With r2SCAN+rVV10, we obtain for a surface Ti atom (bonded to H and 7 Si, and to Si of the adsorbate; level with the adsorbate-free surface's top heavy atom) beside reacted Si2H6 (split into 2 × SiH3 (on Si and Ti)) on clean C54-TiSi2(001) (coverage = 0.64/nm2) (remark: the thin slab distorts; the surface is metastable, as it has a lower form; other products may be lower) a bond distance R(Ti–H) of 1.86 Å, a shortest Ti–Si bond length of 2.54 Å, a Ti-Si bond length (max) of 3.04 Å and an interatomic distance of the Ti-Si bond (substrate to adsorbate) of 2.99 Å.